DFT results

Formula	Symmetry	Case	Theory	Result
AlBP2	P3m1	-	DFT (r2SCAN)	computed bandgap energy 0.79 eV
tetragonal CaPbHf<sub>2</sub>O<sub>6</sub>	P4mm	-	MACE-MPA-0 (machine-learned potential)	average volume per atom 14.3 Å^3/atom
marcasite iron disulphide	Pnnm	-	hybrid DFT (HSE06)	computed lowest direct bandgap 3.077 eV
monoclinic Sb<sub>2</sub>AsPO<sub>10</sub>	C2	-2.25% [001] uniaxial strain	PET-OMAD-S (machine-learned potential)	average volume per atom 12.9 Å^3/atom